DFT results

r²SCAN's harmonic phonons run on magnesium imide (space group P4/nmm, No. 129) finished: zero-point renormalization of the band gap at fixed lattice parameters (r2SCAN phonons) = -404 meV, vibrational correction to Eg at room temperature and fixed lattice constants from r2SCAN lattice dynamics = -529 meV